r2SCAN gives CdMnSe₂ (No. 25) (remark: not the ground state) a hole mass (harmonic mean over directions) of 0.252 m_e and a largest spin moment on one atom of 4.525 μB.
GW (G0W0 from HSE06) predicts that KSrSb (F-43m) has a calculated band gap of 2.4 eV.
HSE06 predicts that Ni2AuPb (Fm-3m) has a calculated band gap of 0.0 eV.
PBEsol predicts that AgAs₂Ba₂Li (No. 187) has a formation energy of -0.9 eV/atom.
mBEEF predicts that O₂PbS₂SrZn₂ (No. 156) has a mean electron effective mass of 0.33 m_e.
HSE06 gives Al₄Pt₂RhRu (No. 99) a calculated band gap of 0.0 eV.
r²SCAN-L gives LaN₄Sc₃ (No. 123) (in the YSc₃N₄ lattice) a calculated band gap of 0.0 eV.
PBEsol gives CrHfN (No. 129) (remark: without LO-TO splitting) a highest zone-center phonon frequency of 573 cm-1.
r²SCAN+D3(BJ)-ATM predicts that Br₄CsGeRb (No. 107) has a volume of 37 Å³/atom.
MACE-MPA-0 (machine-learned potential) gives Pd₅Pt₃Si₄ (No. 121) (remark: doubtful) an energy of mixing from Pt2Si and Pd2Si in the I4/mmm structure of -13.39 meV/atom.
r2SCAN gives BrCa₂Sb (No. 166) (remark: doubtful) a mean electron effective mass of 0.34 m_e.
rVV10 gives C₂FeN₂S₂ (No. 2) a formation energy of 0.1 eV/atom.
r2SCAN gives CuHfRhSi₂ (No. 22) a lattice constant a of 5.298 Å, a lattice constant b of 5.297 Å, a lattice constant c of 10.34 Å, a density of 9.184 g/cm³, a mean distance to the nearest neighbour of 2.436 Å and a mean distance from Hf to its 16 nearest neighbours of 3.038 Å.
PET-OMat-S+D3(BJ) (machine-learned potential) gives Ba₂Mg₂S₃Se (No. 25) (uniaxial [001] strain of +2%) an energy relative to the unstrained cell of 2.630 meV/atom and a uniaxial stress, positive in tension of 1.615 GPa.
SG4 predicts that GeKP (No. 160) has a lowest optical phonon at the zone centre (negative if imaginary) of 96.87 cm⁻¹.
HLE16 gives LiCu3TiTe4 (P-43m) (+4.5% biaxial strain in the (111) plane, other dimensions held) (remark: doubtful) a mean electronic relative permittivity of 6.389 and a long-wavelength refractive index (mean over directions) of 2.528.